- MgGeN2 (space group P3m1): DFT-PBEsol bulk modulus 140 GPa